First-principles data

r2SCAN+rVV10 predicts that Br<sub>S</sub> (site 2 of 2) in MgCu<sub>2</sub>SiS<sub>3</sub>Se (Cm) (1 in every 12 substituted) has a total spin moment per cell of 1 μ_B and a max. atomic spin moment m<sub>s</sub> of 0.264 μ_B.